Computed values

(213̄7)-oriented Fe₅Co₂ surface (R3̄m, no. 166) / r2SCAN meta-GGA / work function Φ: 4.17 eV
Ba2W2N5 (C2/m), (110) surface / r²SCAN+rVV10 / work function Φ: 1.45 eV
(211)-oriented ErNi₄As₂ surface (P4₂/mnm, no. 136), NM calculation / r2SCAN meta-GGA / work function Φ: 4.31 eV
La3AgO (Cmcm), (001) surface / r²SCAN+rVV10 / work function Φ: 2.62 eV
(101)-oriented Li₆In₃Sn surface (P2₁/m, no. 11) / r2SCAN meta-GGA / work function Φ: 3.36 eV
(201)-oriented Dy₂Pd₂In surface (P4/mbm, no. 127) / r2SCAN meta-GGA / work function Φ: 3.59 eV
yuanjiangite (AuSn), (112̄4) surface / r2SCAN meta-GGA / work function Φ: 4.67 eV
(101̄1)-oriented CaLaZn₁₀ surface (P6/mmm, no. 191) / r2SCAN meta-GGA / work function Φ: 3.70 eV
Fe8Ga2Sn (C2/m), (112) surface / r2SCAN meta-GGA / work function Φ: 4.59 eV
(112)-oriented VPd₆Al surface (P4/mmm, no. 123) / DFT (PBEsol) / work function Φ: 4.99 eV
(101̄0)-oriented Hf₂GaN surface (P6₃/mmc, no. 194) / r2SCAN meta-GGA / work function Φ: 3.69 eV
(112̄4)-oriented HfZr surface (P6̄m2, no. 187) / r2SCAN meta-GGA / work function Φ: 3.73 eV
(101)-oriented Zr₅Ge₄ surface (P4₁2₁2, no. 92) / r2SCAN meta-GGA / work function Φ: 4.42 eV
(130)-oriented RbAu₃Cd₅ surface (Cmcm, no. 63) / r2SCAN meta-GGA / work function Φ: 3.56 eV
(101̄3)-oriented Ti₂Mn₄Al₃ surface (P3̄m1, no. 164) / r2SCAN meta-GGA / work function Φ: 4.26 eV
(112)-oriented YAgIn₂ surface (I4/mmm, no. 139) / r2SCAN meta-GGA / work function Φ: 3.90 eV
Ti3V2Ge3 (P63/mcm), (0001) surface / r2SCAN meta-GGA / work function Φ: 3.74 eV
(103)-oriented AcRh₂Sn₂ surface (P4/nmm, no. 129) / r2SCAN meta-GGA / work function Φ: 3.90 eV
(101)-oriented WMoB surface (Fmmm, no. 69) / r2SCAN meta-GGA / work function Φ: 4.04 eV
(011)-oriented Tm₂Mo₃Si₄ surface (P2₁/c, no. 14) / r2SCAN meta-GGA / work function Φ: 3.61 eV
(111)-oriented HfMoAl₆ surface (P4/mmm, no. 123) / r2SCAN meta-GGA / work function Φ: 4.22 eV
V4O7 (P-1), (120) surface / r2SCAN meta-GGA / work function Φ: 4.68 eV
(202̄1)-oriented SrCo₂In₉ surface (P6/mmm, no. 191), NM calculation / DFT (PBEsol) / work function Φ: 4.04 eV
Ba10Sb4O3 (I4/mmm), (110) surface / r2SCAN meta-GGA / work function Φ: 2.23 eV